PET-OMAD-S (machine-learned potential) gives trigonal SrCdZnAs2 (space group P3m1) (remark: without LO-TO splitting) a highest Γ-point phonon frequency of 192 cm^-1. GGA-PBE predicts that tetragonal MnCuIn4 (space group I422) (remark: not the ground state) has a density of states within about 0.4 eV of the Fermi energy of 0.594 states/eV per atom, a spin polarisation in the vicinity of the Fermi level of -22.62 % and a largest local spin magnetic moment μ_spin of 2.836 Bohr magnetons. DFT-LDA gives monoclinic Ge3Sn2SiN8 (space group C2) an electron effective mass of 0.21 m₀. DFT-LDA gives the (0001) surface of Ag2In3 (space group P-3m1) (11.7 Å film) a density of states within about 0.2 eV of the Fermi energy of 0.404 states/eV per atom.